Relaxed structures from a DFT study of Zn on Hf's site near the interface of amorphous HfO2 on amorphous InGaZnO4

They can include metastable forms and reference structures, such as a clean host or a free molecule. Learned potentials proposed many of the starting structures, and made any amorphous part.

A periodic cell (Ga20Hf39In20O160Zn21), relaxed in r2SCAN:
260
Lattice="11 0 0 0 11 0 0 0 26.3517" pbc="T T T"
O 7.86 1.026 0.002
O 6.063 8.397 0.145
In 1.731 9.38 0.178
O 4.412 5.731 0.47
O 5.351 0.067 0.574
O 3.456 8.333 0.607
Ga 0.93 4.309 0.678
Zn 5.196 2.017 0.947
In 9.383 2.225 0.875
O 10.415 5.589 0.899
O 0.245 7.981 1.09
O 7.696 9.769 1.538
O 7.217 5.495 1.729
Zn 7.041 7.604 1.658
In 9.745 9.585 1.835
O 0.772 10.312 1.843
In 1.927 1.055 1.902
O 1.896 5.397 1.905
In 4.822 9.571 1.856
Zn 7.209 0.572 2.029
O 0.901 2.908 2.021
O 3.711 2.16 2.221
In 3.667 6.626 2.221
O 6.678 2.463 2.251
Ga 9.033 5.536 2.277
O 8.855 7.479 2.333
Ga 0.688 6.768 2.426
O 9.232 0.919 2.652
O 9.261 3.686 2.652
Zn 6.169 4.216 2.806
O 5.382 7.773 2.81
Zn 2.941 3.785 2.88
O 3.209 10.458 2.865
O 2.014 7.833 3.111
O 4.522 4.889 3.449
O 5.869 10.882 3.434
O 10.52 5.947 3.642
Ga 1.603 9.618 3.579
Zn 4.247 0.95 3.739
Zn 8.131 2.445 3.792
In 0.13 3.855 3.799
O 10.393 9.327 3.921
O 1.241 0.643 4.098
O 7.727 6.005 4.545
In 9.183 7.631 4.526
In 10.209 0.419 4.589
O 2.021 4.044 4.588
In 5.837 7.19 4.769
Ga 6.87 10.391 4.863
O 6.802 3.253 5.023
O 3.714 6.828 4.953
O 7.336 8.664 4.989
O 10.237 2.653 5.213
O 8.199 0.68 5.252
O 3.754 1.749 5.415
O 2.075 9.434 5.44
In 3.687 4.807 5.546
Ga 7.305 4.798 5.869
In 2.033 0.634 6.093
Zn 5.454 2.167 6.071
Ga 3.026 8.017 6.124
O 5.995 0.095 6.348
O 5.679 5.595 6.313
O 9.954 7.537 6.485
O 10.978 10.764 6.501
O 4.785 8.473 6.722
Zn 0.423 8.823 6.774
Ga 10.657 3.072 6.956
Ga 7.758 0.992 7.095
O 0.098 4.785 7.442
O 8.361 4.901 7.389
O 1.858 7.451 7.414
Ga 4.891 10.146 7.482
O 1.018 1.937 7.623
O 3.312 4.503 7.577
Ga 9.781 6.112 7.587
O 6.481 2.26 7.713
Zn 5.575 6.951 7.726
O 3.153 10.727 7.71
O 9.211 2.183 7.776
Zn 1.773 5.622 8.079
O 8.47 10.61 8.09
In 10.414 0.408 8.447
O 7.21 7.274 8.693
O 0.604 9.549 8.843
In 7.813 3.478 8.924
O 5.751 10.415 9.063
Zn 2.041 2.278 9.178
Ga 4.217 4.532 9.262
O 4.524 6.442 9.259
O 10.26 6.691 9.333
In 7.569 9.197 9.265
Ga 2.388 10 9.258
Zn 5.514 1.396 9.447
O 3.947 2.676 9.565
O 6.11 4.477 10.015
O 3.65 8.904 10.004
O 2.411 5.395 10.111
Ga 10.903 8.345 10.074
O 2.168 0.466 10.299
O 7.191 1.963 10.284
O 10.104 0.936 10.42
Ga 3.158 7.141 10.534
O 9.039 3.974 10.583
In 6.336 6.597 10.556
O 9.28 9.045 10.612
Ga 9.641 5.7 10.778
O 1.349 2.754 10.959
O 1.397 7.904 11.076
O 6.498 8.776 11.101
Ga 4.926 9.845 11.106
O 5.077 0.673 11.323
In 8.32 0.645 11.367
Zn 0.658 0.601 11.566
In 3.4 1.833 11.588
Ga 1.711 4.413 11.636
O 8.188 6.431 11.622
Zn 6.761 3.328 11.704
O 0.009 5.222 11.907
O 4.547 6.749 11.877
O 3.495 3.913 12.154
In 9.876 3.224 12.434
In 8.578 8.441 12.552
O 0.289 9.951 12.579
O 4.229 9.416 12.785
O 7.935 2.164 12.897
Ga 4.463 5.231 12.88
Ga 1.056 8.322 12.963
O 8.098 10.501 13.042
O 6.187 4.525 13.138
O 10.777 1.548 13.197
O 2.649 1.003 13.34
O 10.389 7.481 13.363
O 2.013 6.692 13.451
Zn 5.514 8.248 13.485
O 1.172 3.911 13.588
Zn 7.766 5.786 13.697
O 7.211 7.614 13.84
O 9.385 4.594 13.977
Zn 10.262 10.715 13.96
Hf 0.221 5.718 14.125
Zn 3.278 10.308 14.166
Hf 1.42 2.115 14.458
Hf 7.433 0.969 14.635
O 4.257 5.518 14.71
O 1.843 8.852 14.75
O 5.657 2.253 15.05
Hf 2.982 7.126 15.27
O 4.698 8.22 15.32
Hf 5.673 4.232 15.368
O 8.982 10.89 15.414
O 0.671 0.315 15.54
O 8.429 2.354 15.744
O 7.337 5.209 15.668
O 6.095 10.835 15.727
O 2.874 2.614 15.837
O 1.637 5.648 15.828
O 0.082 2.799 15.912
O 10.19 6.014 15.906
O 3.366 10.721 16.077
Hf 9.183 4.267 16.185
Hf 4.51 1.274 16.506
Hf 10.014 1.164 16.608
Hf 1.275 9.717 16.713
Hf 5.809 9.054 16.779
O 7.482 8.053 16.917
O 2.382 7.843 17.139
O 10.786 8.252 17.124
O 5.366 4.257 17.302
Hf 0.581 6.397 17.448
Hf 1.749 3.341 17.463
O 10.86 4.322 17.647
O 10.433 10.587 17.85
O 8.289 4.616 17.948
O 5.053 7.412 17.901
O 5.817 1.451 18.042
Hf 6.74 6.117 18.107
Hf 9.017 8.758 18.126
O 9.307 1.974 18.337
O 3.456 2.279 18.266
O 2.223 10.216 18.36
O 2.086 5.137 18.543
O 1.007 1.911 18.562
O 5.075 9.913 18.556
O 7.919 10.393 18.579
Hf 3.491 8.501 18.98
Hf 5.207 3.227 19.109
O 8.097 7.172 19.172
Hf 9.795 3.792 19.308
O 10.564 6.101 19.313
Hf 9.592 0.413 19.666
Hf 2.528 0.826 19.673
O 5.83 5.291 19.657
O 1.643 7.752 19.698
Hf 6.243 0.257 19.764
O 9.95 8.868 19.962
O 6.807 2.478 20.136
O 4.515 1.26 20.414
Hf 1.369 5.739 20.379
O 8.596 4.778 20.537
O 0.448 0.158 20.602
O 4.239 7.568 20.629
O 4.084 3.877 20.698
O 0.402 3.998 20.693
O 2.986 9.935 20.655
O 9.599 2.214 20.823
O 8.025 0.119 20.946
Hf 9.243 6.691 20.897
Hf 0.736 9.104 21.053
O 2.219 2.013 21.299
Hf 4.694 5.696 21.54
O 5.838 9.98 21.574
Hf 7.564 3.455 21.729
O 0.146 6.971 21.748
O 7.85 7.799 21.836
Hf 0.348 2.205 21.879
O 2.55 5.912 21.979
Hf 4.101 2.486 22.243
O 6.518 5.124 22.25
Hf 4.163 8.991 22.212
Hf 7.805 9.746 22.442
O 10.052 9.467 22.528
O 2.049 8.635 22.582
O 6.089 2.393 22.793
O 8.966 5.605 22.867
O 5.099 7.262 22.988
O 4.153 4.314 23.215
O 0.509 0.766 23.429
O 3.532 0.796 23.434
O 8.578 2.868 23.367
O 0.294 3.345 23.521
Hf 7.255 6.652 23.519
Hf 1.517 6.916 23.461
O 2.954 2.066 23.932
O 8.49 10.957 24.005
O 7.164 8.653 24.126
O 4.065 9.212 24.308
Hf 10.357 10.322 24.347
Hf 9.652 4.366 24.38
O 6.113 0.247 24.535
Hf 7.075 2.013 24.633
O 0.101 5.955 24.611
O 2.99 6.383 24.712
O 5.887 5.845 24.881
O 0.618 8.566 24.862
Hf 1.109 1.93 25.03
Zn 4.234 0.009 25.157
Hf 4.028 4.491 25.221
O 8.49 6.277 25.268
Hf 4.632 7.522 25.279
O 5.457 3.011 25.633
O 8.207 3.585 25.73
Hf 7.251 10.018 25.764
O 10.74 0.69 25.915
O 2.294 3.633 25.89
Hf 10.172 7.235 25.874
O 9.281 9.158 25.872
O 10.741 3.279 25.967
O 2.398 0.453 26.119
Zn 7.003 5.028 26.242

A periodic cell (Ga20Hf39In20O160Zn21, charge -1, net moment 1 μB), relaxed in r2SCAN:
260
Lattice="11 0 0 0 11 0 0 0 26.3517" pbc="T T T"
O 7.972 1.113 0.054
In 1.766 9.4 0.126
O 6.03 8.434 0.151
O 4.385 5.669 0.454
O 5.555 0.162 0.682
Ga 0.823 4.344 0.722
O 3.422 8.283 0.669
O 10.37 5.616 0.879
Zn 5.191 2.095 0.974
In 9.634 2.099 0.956
O 0.235 7.986 1.104
O 7.734 9.773 1.542
Zn 7.001 7.538 1.615
O 7.18 5.46 1.711
In 4.829 9.551 1.794
O 0.786 10.299 1.844
In 1.918 1.058 1.868
In 9.762 9.545 1.869
Zn 7.227 0.595 2.03
O 0.712 2.822 1.982
O 1.826 5.357 2.005
O 3.666 2.185 2.212
Ga 9 5.521 2.23
In 3.643 6.603 2.174
O 8.804 7.454 2.335
O 6.594 2.435 2.39
Ga 0.667 6.798 2.468
O 9.24 0.892 2.709
O 9.232 3.69 2.665
O 5.359 7.749 2.797
O 3.239 10.477 2.811
Zn 2.96 3.811 2.899
Zn 6.193 4.23 2.894
O 2.013 7.83 3.144
O 5.866 10.833 3.426
O 4.523 4.898 3.496
Ga 1.658 9.633 3.56
Zn 4.281 0.958 3.705
O 10.487 5.954 3.651
Zn 8.131 2.439 3.814
In 0.107 3.865 3.799
O 10.354 9.297 3.944
O 1.25 0.62 4.093
O 7.676 5.98 4.549
In 9.136 7.604 4.527
In 10.214 0.389 4.605
O 2.003 3.991 4.596
In 5.794 7.163 4.753
Ga 6.859 10.367 4.865
O 3.683 6.814 4.995
O 7.297 8.633 5.019
O 6.814 3.244 5.07
O 10.234 2.64 5.214
O 8.194 0.653 5.265
O 3.766 1.742 5.394
O 2.101 9.451 5.431
In 3.655 4.796 5.571
Ga 7.282 4.801 5.903
In 2.043 0.636 6.084
Zn 5.456 2.157 6.073
Ga 3.011 8.025 6.145
O 5.987 0.086 6.35
O 5.653 5.583 6.341
O 9.928 7.529 6.487
O 10.985 10.751 6.51
O 4.763 8.474 6.749
Zn 0.399 8.815 6.769
Ga 10.651 3.069 6.953
Ga 7.75 0.981 7.098
O 0.086 4.784 7.445
O 8.351 4.903 7.41
O 1.823 7.459 7.418
Ga 4.883 10.149 7.491
O 1.016 1.936 7.616
O 3.275 4.5 7.598
Ga 9.77 6.112 7.599
O 6.473 2.246 7.727
Zn 5.57 6.958 7.733
O 3.149 10.742 7.719
O 9.206 2.179 7.776
Zn 1.749 5.635 8.106
O 8.468 10.606 8.099
In 10.413 0.407 8.45
O 7.207 7.271 8.7
In 7.81 3.47 8.934
O 0.595 9.552 8.853
O 5.749 10.417 9.07
Zn 2.033 2.289 9.172
Ga 4.205 4.538 9.272
O 4.515 6.445 9.267
O 10.262 6.694 9.34
In 7.564 9.194 9.274
Ga 2.377 10.008 9.261
Zn 5.51 1.401 9.452
O 3.941 2.682 9.565
O 6.102 4.477 10.016
O 3.641 8.909 10.001
O 2.399 5.408 10.119
Ga 10.899 8.351 10.089
O 2.156 0.476 10.297
O 7.186 1.964 10.293
O 10.105 0.939 10.418
Ga 3.154 7.148 10.548
O 9.039 3.976 10.585
In 6.33 6.594 10.565
O 9.271 9.043 10.619
Ga 9.634 5.703 10.785
O 1.345 2.77 10.95
O 1.395 7.912 11.085
O 6.483 8.77 11.099
Ga 4.922 9.852 11.1
O 5.062 0.681 11.32
In 8.327 0.65 11.373
Zn 0.656 0.609 11.575
In 3.388 1.845 11.586
Ga 1.702 4.422 11.648
O 8.182 6.437 11.625
Zn 6.752 3.329 11.714
O 0.002 5.233 11.913
O 4.54 6.75 11.886
O 3.488 3.924 12.155
In 9.87 3.234 12.449
In 8.576 8.445 12.566
O 0.267 9.946 12.566
O 4.221 9.422 12.775
O 7.932 2.168 12.895
Ga 4.459 5.233 12.897
Ga 1.052 8.327 12.973
O 8.059 10.499 13.03
O 6.181 4.529 13.138
O 10.771 1.552 13.192
O 2.627 1.007 13.323
O 10.384 7.487 13.372
O 2.006 6.686 13.452
Zn 5.504 8.254 13.481
O 1.158 3.911 13.589
Zn 7.751 5.783 13.714
O 7.201 7.615 13.841
O 9.382 4.603 13.982
Zn 10.275 10.72 13.967
Hf 0.215 5.723 14.139
Zn 3.281 10.318 14.16
Hf 1.422 2.118 14.473
Hf 7.415 0.97 14.631
O 4.253 5.52 14.723
O 1.843 8.858 14.733
O 5.646 2.258 15.058
Hf 2.978 7.136 15.275
O 4.693 8.225 15.31
Hf 5.659 4.233 15.408
O 8.968 10.889 15.392
O 0.663 0.322 15.519
O 8.417 2.359 15.728
O 7.335 5.197 15.667
O 6.086 10.828 15.715
O 2.871 2.632 15.833
O 1.632 5.654 15.834
O 0.074 2.803 15.92
O 10.183 6.02 15.912
O 3.345 10.741 16.054
Hf 9.181 4.27 16.199
Hf 4.512 1.273 16.524
Hf 9.995 1.166 16.589
Hf 1.287 9.736 16.72
Hf 5.827 9.038 16.773
O 7.506 8.052 16.917
O 2.384 7.856 17.131
O 10.786 8.263 17.129
O 5.362 4.262 17.333
Hf 1.753 3.365 17.475
Hf 0.583 6.418 17.459
O 10.866 4.343 17.651
O 10.461 10.605 17.821
O 5.077 7.391 17.883
O 5.835 1.462 18.029
O 8.291 4.615 17.958
Hf 9.019 8.755 18.14
Hf 6.727 6.101 18.154
O 9.307 1.981 18.31
O 3.449 2.285 18.25
O 2.227 10.275 18.338
O 5.086 9.905 18.515
O 1.001 1.984 18.628
O 2.093 5.152 18.554
O 7.934 10.4 18.552
Hf 3.531 8.489 19.017
Hf 5.192 3.204 19.168
O 8.093 7.182 19.203
Hf 9.808 3.78 19.31
O 10.558 6.128 19.319
Hf 9.64 0.415 19.655
Hf 2.534 0.846 19.682
O 5.828 5.276 19.691
O 1.62 7.773 19.654
Hf 6.279 0.242 19.751
O 9.948 8.957 19.97
O 6.812 2.478 20.181
O 4.527 1.258 20.34
Hf 1.371 5.776 20.381
O 8.605 4.756 20.548
O 0.487 0.171 20.599
O 4.215 7.549 20.616
O 2.956 9.919 20.599
O 0.403 4.045 20.71
O 9.663 2.207 20.776
O 4.142 3.813 20.79
O 8.077 0.166 20.923
Hf 9.234 6.668 20.923
Hf 0.776 9.126 21.011
O 2.237 2.006 21.363
O 5.954 9.915 21.428
Hf 4.671 5.71 21.592
O 0.139 7.031 21.745
Hf 7.525 3.493 21.761
Hf 0.359 2.257 21.884
O 7.886 7.819 21.862
O 2.522 5.924 21.998
O 6.524 5.178 22.277
Hf 4.127 9.279 22.304
Hf 4.094 2.305 22.359
Hf 7.844 9.764 22.385
O 2.034 8.694 22.57
O 9.999 9.582 22.572
O 4.011 0.25 22.791
O 6.146 2.367 22.916
O 8.952 5.642 22.859
O 5.074 7.369 23.042
O 4.19 4.33 23.193
O 8.69 2.873 23.3
O 0.529 0.836 23.444
O 0.374 3.426 23.515
Hf 1.527 6.973 23.451
Hf 7.219 6.724 23.558
O 8.343 0.093 24.039
O 7.137 8.783 24.118
O 3.139 2.275 24.223
Hf 9.657 4.437 24.351
Hf 10.313 10.44 24.367
O 3.876 9.196 24.465
O 0.093 6.032 24.594
Hf 7.243 2.084 24.677
O 2.938 6.327 24.719
Zn 3.893 0.234 24.75
O 5.894 0.384 24.922
O 5.872 5.89 24.876
O 0.583 8.666 24.851
Hf 1.205 2.072 24.986
Hf 3.925 4.354 25.14
O 8.483 6.431 25.244
Hf 4.56 7.474 25.273
O 8.132 3.732 25.561
O 5.539 3.133 25.744
Hf 10.162 7.299 25.848
Hf 7.266 10.029 25.818
O 10.823 0.755 25.938
O 10.683 3.324 25.925
O 9.282 9.25 25.865
O 2.204 3.705 26.039
O 2.423 0.445 26.121
Zn 6.726 4.89 26.286

A periodic cell (Ga20Hf39In20O160Zn21, charge +1, net moment 1 μB), relaxed in r2SCAN:
260
Lattice="11 0 0 0 11 0 0 0 26.3517" pbc="T T T"
O 8.002 1.108 0.045
O 6.058 8.44 0.15
In 1.742 9.373 0.18
O 4.379 5.804 0.476
O 5.542 0.166 0.645
Ga 0.938 4.284 0.651
O 3.454 8.342 0.682
O 10.42 5.575 0.875
Zn 5.242 2.115 0.998
In 9.665 2.123 0.959
O 0.256 7.97 1.093
O 7.727 9.776 1.56
O 7.228 5.473 1.733
Zn 7.04 7.57 1.662
In 4.859 9.585 1.84
In 1.946 1.036 1.929
O 0.766 2.813 1.946
O 1.889 5.33 1.922
In 9.767 9.556 1.902
O 0.791 10.287 1.866
Zn 7.275 0.613 2.047
O 3.708 2.168 2.218
Ga 9.049 5.508 2.256
In 3.671 6.632 2.277
O 8.865 7.464 2.317
O 6.662 2.449 2.368
Ga 0.691 6.735 2.414
O 9.296 0.846 2.675
O 9.268 3.655 2.654
O 5.404 7.782 2.817
Zn 3.007 3.798 2.895
Zn 6.244 4.232 2.92
O 3.245 10.455 2.86
O 2.005 7.797 3.125
O 5.887 10.865 3.417
O 4.553 4.9 3.47
O 10.517 5.92 3.627
Ga 1.635 9.598 3.581
Zn 4.284 0.952 3.742
In 0.149 3.834 3.784
Zn 8.167 2.448 3.854
O 10.415 9.293 3.959
O 1.264 0.642 4.103
O 7.716 6.003 4.55
In 9.191 7.602 4.535
In 10.235 0.393 4.619
O 2.038 4.025 4.566
In 5.843 7.216 4.79
O 3.716 6.832 4.945
Ga 6.887 10.393 4.856
O 6.805 3.286 5.043
O 7.362 8.67 4.989
O 8.207 0.699 5.243
O 10.242 2.648 5.207
O 3.771 1.757 5.407
O 2.103 9.439 5.431
In 3.69 4.816 5.56
Ga 7.303 4.823 5.903
In 2.056 0.636 6.096
Zn 5.461 2.181 6.08
Ga 3.035 8.018 6.126
O 6.006 0.098 6.337
O 5.675 5.616 6.329
O 9.962 7.524 6.491
O 0.001 10.751 6.513
O 4.799 8.475 6.711
Zn 0.428 8.81 6.784
Ga 10.661 3.069 6.955
Ga 7.761 0.991 7.098
O 0.104 4.78 7.443
O 8.364 4.906 7.412
O 1.865 7.449 7.41
Ga 4.905 10.149 7.476
O 1.025 1.937 7.616
O 3.31 4.504 7.582
Ga 9.791 6.107 7.603
O 6.485 2.259 7.718
Zn 5.571 6.964 7.746
O 3.166 10.724 7.71
O 9.216 2.181 7.774
Zn 1.773 5.624 8.093
O 8.478 10.603 8.079
In 10.421 0.404 8.451
O 7.21 7.276 8.705
O 0.61 9.543 8.849
In 7.816 3.474 8.933
O 5.76 10.416 9.058
Zn 2.034 2.283 9.179
Ga 4.215 4.533 9.271
O 4.52 6.443 9.271
O 10.267 6.69 9.345
In 7.574 9.2 9.269
Ga 2.393 10.004 9.257
Zn 5.51 1.395 9.45
O 3.944 2.679 9.567
O 6.106 4.479 10.028
O 3.651 8.905 10.007
O 2.406 5.397 10.117
Ga 10.907 8.347 10.085
O 2.164 0.471 10.294
O 7.184 1.967 10.287
O 10.102 0.935 10.419
Ga 3.155 7.144 10.545
O 9.031 3.978 10.594
In 6.333 6.599 10.565
O 9.281 9.044 10.618
Ga 9.635 5.705 10.787
O 1.343 2.755 10.962
O 1.397 7.9 11.09
O 6.498 8.778 11.108
Ga 4.924 9.844 11.111
O 5.071 0.671 11.325
In 8.317 0.653 11.364
Zn 0.655 0.602 11.565
In 3.397 1.837 11.585
Ga 1.7 4.414 11.639
O 8.181 6.432 11.635
Zn 6.754 3.34 11.707
O 0 5.226 11.92
O 4.543 6.751 11.891
O 3.483 3.915 12.165
In 9.861 3.234 12.446
In 8.562 8.444 12.552
O 0.292 9.953 12.583
O 4.22 9.411 12.787
O 7.918 2.17 12.898
Ga 4.457 5.228 12.886
Ga 1.044 8.319 12.97
O 8.097 10.508 13.038
O 10.753 1.548 13.199
O 6.185 4.535 13.157
O 2.635 1.006 13.332
O 10.377 7.483 13.376
O 1.999 6.685 13.47
Zn 5.499 8.236 13.482
O 1.15 3.909 13.596
Zn 7.763 5.797 13.707
O 7.202 7.624 13.855
Zn 10.227 10.71 13.938
O 9.373 4.598 13.996
Hf 0.209 5.718 14.136
Zn 3.259 10.309 14.149
Hf 1.399 2.108 14.447
Hf 7.414 0.982 14.626
O 4.25 5.521 14.719
O 1.836 8.847 14.758
O 5.638 2.274 15.047
Hf 2.973 7.118 15.28
O 4.692 8.214 15.333
Hf 5.672 4.251 15.381
O 8.952 10.888 15.405
O 0.65 0.312 15.528
O 8.416 2.363 15.735
O 7.337 5.225 15.694
O 6.068 10.845 15.719
O 2.859 2.621 15.819
O 0.079 2.797 15.933
O 1.635 5.631 15.856
O 10.187 6.012 15.927
O 3.335 10.738 16.058
Hf 9.169 4.272 16.203
Hf 4.477 1.293 16.474
Hf 9.992 1.156 16.585
Hf 1.278 9.722 16.697
Hf 5.817 9.059 16.761
O 7.473 8.021 16.918
O 2.381 7.839 17.149
O 10.782 8.251 17.135
O 5.359 4.334 17.323
Hf 1.732 3.357 17.447
Hf 0.579 6.401 17.463
O 10.845 4.324 17.674
O 10.446 10.591 17.834
O 5.061 7.445 17.933
O 5.858 1.546 17.971
O 8.273 4.608 17.982
Hf 6.718 6.117 18.115
Hf 9.006 8.742 18.108
O 3.457 2.304 18.223
O 9.296 1.958 18.323
O 2.229 10.223 18.347
O 5.07 9.963 18.531
O 7.908 10.396 18.485
O 1.022 1.942 18.604
O 2.079 5.13 18.568
Hf 3.505 8.499 18.995
Hf 5.17 3.273 19.127
O 8.092 7.174 19.188
Hf 9.772 3.762 19.314
O 10.55 6.113 19.342
Hf 6.26 0.358 19.589
Hf 9.603 0.38 19.642
Hf 2.53 0.838 19.633
O 5.793 5.311 19.693
O 1.638 7.739 19.677
O 9.926 8.939 19.967
O 6.796 2.519 20.142
O 4.526 1.296 20.293
Hf 1.341 5.722 20.389
O 0.448 0.149 20.59
O 8.614 4.764 20.59
O 2.912 9.905 20.64
O 0.402 3.972 20.695
O 4.233 7.589 20.664
O 9.613 2.157 20.794
O 4.111 3.832 20.788
O 7.968 0.052 20.875
Hf 9.21 6.69 20.918
Hf 0.77 9.099 20.979
O 2.266 1.914 21.356
Hf 4.664 5.688 21.58
O 5.707 10.229 21.638
O 0.121 7.006 21.747
Hf 0.365 2.172 21.845
Hf 7.52 3.482 21.757
O 7.798 7.841 21.833
O 2.527 5.921 21.998
Hf 4.147 2.324 22.299
O 6.492 5.155 22.301
Hf 4.005 9.014 22.309
Hf 7.963 9.771 22.448
O 4.747 10.959 22.525
O 1.982 8.66 22.594
O 9.979 9.53 22.587
O 6.159 2.359 22.9
O 8.936 5.679 22.916
O 5.057 7.339 23.055
O 4.133 4.21 23.25
O 8.681 2.859 23.292
O 0.516 0.756 23.416
O 0.413 3.344 23.476
Hf 1.484 6.92 23.476
Hf 7.216 6.728 23.566
O 3.158 1.71 23.967
O 8.397 0.072 24.057
O 7.159 8.778 24.116
Hf 9.733 4.348 24.311
O 3.846 9.237 24.434
Hf 10.344 10.392 24.417
O 0.073 5.982 24.609
Hf 7.237 2.098 24.704
O 2.953 6.372 24.713
Zn 3.991 0.159 24.922
O 5.943 0.363 24.889
O 5.848 5.884 24.896
O 0.58 8.612 24.86
Hf 1.284 1.934 24.95
Hf 4.067 4.483 25.227
O 8.411 6.46 25.324
Hf 4.557 7.53 25.349
O 8.219 3.709 25.579
O 5.558 3.107 25.714
Hf 7.295 10.027 25.841
O 10.862 0.716 25.914
O 10.779 3.278 25.888
O 2.346 3.607 25.906
Hf 10.149 7.258 25.887
O 9.296 9.232 25.9
O 2.431 0.421 26.186
Zn 6.99 5.059 26.241
